{"compound": "Br2CsGeI", "space_group": "Cmcm, #63", "method": "HSE06", "calculated energy gap [eV]": 1.1}
{"compound": "GaSSi", "space_group": "R-3m, #166", "method": "r²SCAN+rVV10", "calculated energy gap [eV]": 1.3}
{"compound": "Ca3Ge2Mg3S8", "space_group": "R3m, #160", "method": "HSE06", "calculated energy gap [eV]": 1.2}
{"compound": "Na4Cu2OTe2", "space_group": "I4/mmm", "method": "HSE06", "calculated energy gap [eV]": 0.7}
{"compound": "Br3CaRb", "space_group": "Pnma, #62", "method": "r²SCAN+rVV10", "calculated energy gap [eV]": 5.4}
{"compound": "C2Cs2MgO6", "space_group": "R-3m, #166", "method": "HSE06", "calculated energy gap [eV]": 5.5}
{"compound": "SrCu2(BO3)2", "space_group": "I-42m", "method": "r2SCAN", "calculated energy gap [eV]": 1.5}
{"compound": "BaCdOS", "space_group": "P63mc, #186", "method": "G0W0 with spin-orbit coupling", "calculated energy gap [eV]": 3.4}
{"compound": "Cl3GeH3O", "space_group": "R3, #146", "method": "r²SCAN+D4", "calculated energy gap [eV]": 4.3}
{"compound": "F3K", "space_group": "R-3m, #166", "method": "HSE06", "calculated energy gap [eV]": 4.6}
{"compound": "RbTlS2", "space_group": "I4/mcm", "method": "HSE06", "calculated energy gap [eV]": 2.4}
{"compound": "CsCu2RbSe2", "space_group": "Amm2, #38", "method": "HSE06", "calculated energy gap [eV]": 2.5}
{"compound": "Be2F6Mg", "space_group": "C2, #5", "method": "HSE06", "calculated energy gap [eV]": 9.8}
{"compound": "Sr2ScO3Cl", "space_group": "P4/nmm", "method": "DD-r²SCANH with spin-orbit coupling", "calculated energy gap [eV]": 6.9}
{"compound": "As2Cd", "space_group": "Pna21, #33", "observed": "As2Cd (tetragonal, I4122): band gap = 1.0 eV", "method": "G0W0 with spin-orbit coupling", "calculated energy gap [eV]": 1.6}
{"compound": "Ge2MgO8Sr3", "space_group": "C2/c, #15", "system": "start: r²SCAN", "method": "GW (G₀W₀@r²SCAN)", "calculated energy gap [eV]": 6.7}
{"compound": "ordered Na1.75Li0.25O", "space_group": "P42/mmc, #131", "method": "r2SCAN", "calculated energy gap [eV]": 2.8}
{"compound": "BaSnTe4Tl2", "space_group": "I-42m, #121", "method": "HSE06", "calculated energy gap [eV]": 0.8}
{"compound": "CuP4Si2Tl", "space_group": "I-4, #82", "method": "HSE06", "calculated energy gap [eV]": 1.4}
{"compound": "BaPdS2", "space_group": "Cmcm, #63", "method": "HSE06", "calculated energy gap [eV]": 1.2}
{"compound": "AgZnVO4", "space_group": "I-4", "method": "DD-r²SCANH with spin-orbit coupling", "calculated energy gap [eV]": 4.8}
{"compound": "AlS3Si", "space_group": "C2/m, #12", "method": "HSE06", "calculated energy gap [eV]": 3.3}
{"compound": "CI2O3Pb2", "space_group": "P21/c, #14", "method": "HSE06", "calculated energy gap [eV]": 2.9}
{"compound": "BrO3Rb", "space_group": "R3m, #160", "method": "DD-r²SCANH with spin-orbit coupling", "calculated energy gap [eV]": 7.3}